- Pt2Au3 (R-3m), (10-11) surface, 7.3 Å film: r2SCAN density of states within about 0.2 eV of the Fermi level 0.652 states/eV per atom
- Ba1 O5 Rh1 Sr2(100) surface (#71), 3.8 Å slab: r2SCAN largest spin moment on one atom 0.577 μB